Computed values

LDA run on P in Si(001) at −4% strain under As at Δμ = −0.33 eV finished: surface free energy = 0.702 J/m^2, Δμ at which the surface clears = -0.931 eV, average surface stress σs = 1.78 N/m, separation from the nearest phase boundary = 0.60 eV